Calculated properties

| Crystal | Theory | Calculated band gap [eV] |
|---|---|---|
| AlBW MAB phase | DFT-PBEsol | 0.00 |